Calculated properties

We ran hybrid DFT (HSE06) on oxygen vacancy near the SiO2/Si(110) interface (2.6 Å into the amorphous SiO2 from interface 2, at a site bonded to 2 Si) (remark: one site in one model; one charge is only metastable; the carrier is trapped on other atoms nearby; its rebonding leaves an atom further out short of a bond; this method missed its lab check) and found that its Fermi energy relative to the Si VBM at which charge states +1 and 0 are equally stable is -1.06 eV, its energy from the +1/0 defect level up to the conduction band minimum of silicon is 2.18 eV, its +1/0 trap level above the valence band edge of amorphous SiO2 is 2.54 eV and its trap depth below the conduction band of amorphous SiO2, +1/0 transition is 4.93 eV.